Simulation summary

When an O atom (in H3OSi; bonded to H and Si; accepting an H bond from O, donating an H bond to O) of the adsorbed product of the step O-SiH2I* + H2O → O-SiH2(OH)* + HI (earlier: SiH2I2 binds at O-H and loses I as HI) on a-SiO2 with OH coverage of 4.1 nm⁻² (adsorption density 0.69 nm⁻²) is calculated with HSE06 ΔSCF on r2SCAN+rVV10 geometries (remark: its lab check passed, but had no case like this; one small patch, and a learned potential made the glass; the surface is metastable, as it has a lower form; the product may have lower forms), the core-level O 1s binding energy (from the vacuum level of the adsorbate-free surface, calibrated to one measured line) is 538.34 eV and the core-level O 1s binding-energy shift (relative to the substrate's own line) is 0.17 eV.